- 4H-SiC(0001), with one H on each top Si atom, etch step (*C)3Si• + CH2F2(g) → (*C)3SiF + CH2F(g) (the dangling bond taking F from CH2F2), 0.98 nm² cell: HSE06-D3(BJ)//r2SCAN+rVV10 (remark: this method missed its lab check on barriers; on the hexagonally stacked one of this polytype's two terraces; semilocal DFT tends to lower or remove radicals' barriers) activation barrier (from the adsorbed state) 0.99 eV, transition-state energy (relative to the separated reactants) 0.84 eV, reverse barrier (from the adsorbed products) 2.36 eV, overall barrier (largest rise from any state to a later one, desorption included) 0.99 eV
- (101) surface of α-cristobalite SiO2 with 4.9 Q³ silanols per nm², reaction Ga-O-H* + SiH3(NiPr2) → Ga-O-SiH3* + HNiPr2 (next cycle's ligand exchange; following O-H* + GaMe3 → O-GaMe2* + CH4 and then O-GaMe2* + H2O → O-GaMe(OH)* + CH4 and then O-GaMe(OH)* + H2O → O-Ga(OH)2* + CH4; the grafted Ga is bonded to one O and one OH of the surface), periodic cell with a 1.63 nm² cross section: r2SCAN+rVV10 (remark: this method missed its lab check on barriers; a barrierless path may exist; the reference surface relaxed to a lower form; the starting fragment isn't quite the equation's) activation barrier (from an intermediate) 0.78 eV, transition-state energy (relative to the separated reactants) -0.29 eV, reverse barrier (from the adsorbed products) 0.71 eV, overall barrier (largest rise from any state to a later one, desorption included) 0.78 eV
- otherwise adsorbate-free GaP(110), reaction PH3(g) + Cl* → PH2* + HCl(g) (exchange with a surface group; the molecule's H atom bonds to the surface group's Cl atom, and the rest of the molecule stays on the surface) at a surface Ga atom, H on an adjacent P atom, 1.25 nm² surface cell: RPBE//r2SCAN+rVV10 (remark: not checked against measurements; the barrier may be largely the molecule's release from another site; the saddle may be that of another motion) activation barrier (from the adsorbed state) 1.43 eV, transition-state energy (relative to the separated reactants) 1.00 eV, reverse barrier (from the adsorbed products) 0.00 eV, overall barrier (largest rise from any state to a later one, desorption included) 1.43 eV
- β-Si3N4(0001) slab capped with 6.0 NH2/nm² and 6.0 NH/nm², etch step (*N)2(*NH)SiCl + H2O(g) → (*N)2(*NH)Si(OH) + HCl(g) (H2O replacing Cl), periodic slab with a lateral area of 1.50 nm²: HSE06-D3(BJ)//r2SCAN+rVV10 (remark: r2SCAN+rVV10 missed its lab check on barriers; the saddle may be that of another motion) activation barrier (from the adsorbed state) 1.73 eV, transition-state energy (relative to the separated reactants) 1.32 eV, reverse barrier (from the adsorbed products) 1.48 eV
- bare W(110) facet, reaction Ta(NMe2)5 → Ta(NMe2)4* + NMe2* (dissociative adsorption), 1.13 nm² slab cell: RPBE//r2SCAN+rVV10 (remark: r2SCAN+rVV10 missed its lab check on barriers; a barrierless path may exist; a lower path may exist; other bonds change too) activation barrier (from the start of the path) -0.01 eV, transition-state energy (relative to the separated reactants) 1.65 eV, reverse barrier 1.17 eV, overall barrier (largest rise from any state to a later one) 1.66 eV
- GaN (0001) slab carrying 0.75 Cl per top Ga, etch step *GaCl2 + HCl(g) → *GaCl2-Cl + H (on 1 N), where Cl is shared with Ga and Ga (HCl splitting its H-Cl bond), lateral cell area of 1.05 nm²: RPBE//r2SCAN+rVV10 (remark: not checked against measurements; a higher saddle may lie on the way; a lower path may exist; the polar slab has an unscreened field; the saddle covers only a later part of the step) activation barrier (from the adsorbed state) 2.98 eV, transition-state energy (relative to the separated reactants) 3.03 eV, overall barrier (largest rise from any state to a later one) 3.03 eV
- Si0.5Ge0.5(100)-(2×1) with its dimer atoms each bearing one Cl, etch step Cl(g) → Cl (on its neighbour Si), with none of the surface's bonds parted (the first reaction of Cl• near the Ge-Si back bond of (*Si)2(*SiCl)GeCl), near the site: one Si atom starts bonded to Si at 2.35, Ge at 2.38, Ge at 2.40, Ge at 2.40 Å, 1.22 nm² cell: RPBE//r2SCAN+rVV10 (remark: r2SCAN+rVV10 missed its lab check on barriers; another bond may react more easily; its electronic state is in doubt; one random arrangement of the alloy; semilocal DFT tends to lower or remove radicals' barriers; the etchant has already bound at the start; the saddle may be that of another motion) activation barrier (from the start of the path) -0.01 eV
- clean (110)-oriented GaSb surface, reaction Zn(C2H5)2(g) → ZnC2H5* + C2H5* (dissociative adsorption; ZnC2H5 goes to the Sb atom and C2H5 to the Ga atom) at two bonded surface atoms (bare Ga and bare Sb), 1.58 nm² slab cell: r2SCAN+rVV10 (remark: this method missed its lab check on barriers) activation barrier (from the adsorbed state) 0.09 eV, transition-state energy (relative to the separated reactants) -0.79 eV, reverse barrier 0.55 eV, overall barrier (largest rise from any state to a later one) 0.09 eV
- otherwise H-passivated Ge(001)-2×1 surface, reaction B2H6(g) → BH3* + BH3(g) (dissociative adsorption; one BH3 stays on the B atom) at the two atoms of one dimer (bare Ge and bare B), 2.56 nm² slab cell: r2SCAN+rVV10 (remark: this method missed its lab check on barriers; a higher saddle may lie on the way; no saddle was found) activation barrier (from the start of the path) 0.61 eV
- amorphous phase of HfSiO4, reaction Hf-O + H2S → Hf-SH + H-O of one molecule with one Hf-O bond, scission of one 1.97 Å bond chosen for its low-energy product, with 6 O around the attacked hafnium and 2 Hf subtending 107° at the leaving oxygen: rev-vdW-DF2 on r2SCAN+rVV10 geometries (remark: barely checked against measurements; a learned potential made the glass; other bonds change too; probably about 0.2 eV too low, to judge by coupled cluster on molecules; the search is unsure in glasses with a metal; includes the molecule's move from another atom, where it may react more easily; the attacked bond doesn't fully break) activation barrier (from the molecule's lowest state beside the bond) 0.93 eV
- silicon (100) surface in the 2×1 reconstruction with one chlorine atom at each end of every dimer, etch step (*Si)2(*SiCl)SiCl + HCl(g) → (*Si)2SiCl2 + *SiHCl (HCl breaking the Si-Si dimer bond; doped with As; As in place of a subsurface Si, two bonds from the site), periodic slab with a lateral area of 1.18 nm²: rev-vdW-DF2//r2SCAN+rVV10 (remark: r2SCAN+rVV10 missed its lab check on barriers; a lower path may exist; a state is metallic, and so sensitive to the k-mesh; for very heavy doping, and the dopant's effect is uncertain by about 0.1 eV) activation barrier (from the adsorbed state) 1.56 eV, transition-state energy (relative to the separated reactants) 1.41 eV, reverse barrier 1.42 eV, overall barrier (largest rise from any state to a later one) 1.56 eV
- hydroxylated α-Al2O3(0001), with 15.3 bridging OH per nm², reaction O-SiH3* + H2O → O-SiH2(OH)* + H2 (co-reactant's ligand exchange; following O-H* + SiH3(NiPr2) → O-SiH3* + HNiPr2; the grafted Si is bonded to one O of the surface), 1.37 nm² cell: r2SCAN+rVV10 (remark: this method missed its lab check on barriers) activation barrier (from the adsorbed state) 1.66 eV, transition-state energy (relative to the separated reactants) 0.98 eV, reverse barrier (from the adsorbed products) 2.28 eV